Computed values

SrCo2GeN (Cmcm) by r2SCAN meta-GGA => mean Bader atomic volume of strontium 15.8 Å^3, mean Bader atomic volume of cobalt 13.1 Å^3, mean Bader atomic volume of germanium 18.5 Å^3, mean Bader atomic volume of nitrogen 12.9 Å^3